Calculated properties

compound  symmetry  method  bulk elastic modulus [GPa]
scandium zirconium carbide Sc₃Zr₇C₉  P1  DFT-r2SCAN  185
Ra3SiO  Pnma  r²SCAN+rVV10  38